{"compound": "LaCuSnS3", "space_group": "Pnma", "method": "r2SCAN", "electron mass (along a) [m_e]": 0.25, "electron mass (along b) [m_e]": 0.25, "electron mass (along c) [m_e]": 31}
{"compound": "RbGe3As3", "space_group": "Pnma, no. 62", "method": "r2SCAN+rVV10", "mean electron effective mass [electron masses]": 0.37}
{"compound": "AcNpO4(OH)2", "space_group": "P-1", "method": "r2SCAN", "calculated least direct gap [eV]": 1.44, "calculated band gap with spin-orbit coupling [eV]": 1.15}
{"compound": "Cs2YP2S7", "space_group": "C2, no. 5", "method": "r2SCAN+rVV10", "distance to the next valence band [eV]": 0.02}